formula & symmetry & case & functional & remark & calculated band gap [eV] \\
\hline
ordered Zr$_{0.5}$Ti$_{0.5}$S$_2$ & P$\bar{4}$m2, tetragonal & - & LDA & doubtful: the gap is so narrow that the bands may be crossed or inverted & 0.12 \\
Sr$_2$HfGeO$_6$ & Fm$\bar{3}$m, cubic & - & r2SCAN+D3(BJ)-ATM & - & 5.39 \\
In3AlO6 & R3 & -0.8% biaxial strain in the (0001) plane & LDA & - & 1.47 \\
ZnGa$_2$S$_4$ (zinc thiogallate) & P$\bar{4}$2m, tetragonal & - & PBEsol+D3(BJ) & - & 2.09 \\
Cr$_2$HfTiN$_4$ & P2/m, monoclinic & - & PBE & - & 0.00 \\
ordered W$_{0.5}$Mo$_{0.5}$N & Pmm2, orthorhombic & +1% biaxial strain parallel to (010) & PBE & - & 0.00 \\
In$_2$GaAlO$_6$ & Cm, monoclinic & - & HSE06@PBE & - & 3.37 \\
WMo$_3$S$_6$Se$_2$ & Pm, monoclinic & +1% uniaxial deformation along [010], cell otherwise fixed & PBE0@PBE & - & 1.98 \\